Simulation summary

wurtzite Al0.75Sc0.25N co-doped with Zn (2.08% of cation sites) and Zr (2.08% of cation sites), fully relaxed, one Al34Sc12ZrZnN48 SQS, lowest unconstrained polarization switching pathway found for 48 f.u. by r²SCAN+rVV10 (remark: not checked against measurements) => transition-state energy for polarization switching, relative to the initial polar state 73.0 meV per formula unit
magnesium-doped Hf0.5Zr0.5O2 in the polar Pca2_1 phase, Mg on 3.12% of cation sites with compensating V_O on 1.56% of O sites, (001) film with ε_xx = ε_yy = +1% in the film plane, one Zr16Hf15MgO63 SQS supercell, homogeneous reversal, former spacer layers carrying the polarization afterwards and former polar layers acting as spacers by r²SCAN+rVV10 (remark: not checked against measurements) => transition-state energy for polarization switching, relative to the initial polar state 38.4 meV per formula unit, end-point energy difference of the switching path (final minus initial) at fixed dopant arrangement 14.0 meV per formula unit, P_sp (half the switching charge along c) 47.1 μC/cm2